According to PBEsol on HSE06 geometries, Sb replacing Y in cubic Y2O3 [Ia-3, No. 206] (charge -3, spin 1/2, on the Y site with 6 O at a mean 2.28 Å, about C2 symmetry, nucleus: Sb with 2 O at 2.15 to 2.16 Å, part of the defect and with the most spin) (remark: this charge is never the stable one; the sign means little, as η is near 1) has an electric quadrupole coupling eQV_zz/h of the antimony-121 nucleus of 762 MHz.